DFT results

Q: What does LDA give for the (110) surface of ZnIr3Ru2 [P4/mmm] (film thickness 7.6 Å)?
A: The electronic density of states near the Fermi level (within about 0.2 eV) is 1.177 states/eV per atom.

Q: What does r²SCAN give for HgCd4S3Se2 [R3m]?
A: The conduction-band effective mass is 0.09 m_0.

Q: What does rVV10 give for Cl replacing S (site 4 of 5) in TaHf2S5Te [P3m1] (1 out of 20)?
A: The energy of substitution is -0.04 eV.

Task: estimate the HSE result for HgK2GeI6 [R3].
Answer: calculated widest band gap in the vicinity of the Fermi level 2.690 eV and calculated E_LUMO − E_HOMO 2.690 eV

Task: estimate the r²SCAN result for a neutral F interstitial in In2Ga2N3As [Cm] (32-atom cell).
Answer: electronic density of states near the Fermi level (within about 0.4 eV) 0.066 states/eV per atom

Q: What does MVS give for the (110) surface of L21 AlRh2Mn (film thickness 8.4 Å)?
A: The electron work function is 4.60 eV.

Q: What does r²SCAN give for the (010) surface of In2TeMoO8 [Cmmm] (film thickness 10.4 Å)?
A: The IP is 5.46 eV.

Q: What does SCAN+rVV10 give for a 2D sheet of Sn2SSe3 [P-1] (1-layer-thick film)?
A: The IP is 6.43 eV.